First-principles data

Nb2Ti2ZrN5 (space group I4mm), arsenic substitutional on nitrogen (next to 5 Ti and 1 Zr), 1 of 25 replaced by MACE-MPA-0 (machine-learned potential) => substitution energy E_sub 3.1 eV
L12 titanium trialuminide, nickel substitutional on aluminum, 1 of 24 replaced by r²SCAN => density of states within about 0.4 eV of the Fermi energy 0.459 states/eV per atom